Computed values

r²SCAN gives a nanosheet of GeSe2 (+3.2% biaxial strain in its plane) an electron affinity (EA) of 5.90 eV.